Zn at the Mn position (Zn_Mn) in Al4Mn3YO12 (space group Im-3) (substituted fraction x = 1/6) was studied in r²SCAN (remark: not the ground state), where its energy of substitution equals 2.9 eV.

Within LAK, a neutral Cs vacancy defect (Vac_Cs) (next to 6 H) in Cs5H4Br (space group C2/m) (30-atom cell, μi = μi(pure element)) (remark: doubtful: it includes the strain energy of another functional's geometry) is found to have an E_f of 3.1 eV.

Within r²SCAN, TaSc4S2 (space group Cmcm) is found to have a K0 of 89 GPa.

A neutral N interstitial (N_i) in InMg8 (space group I4/mmm) (27-atom host supercell) was studied in r²SCAN, where its DOS within ~0.4 eV of EF equals 0.377 states/eV per atom.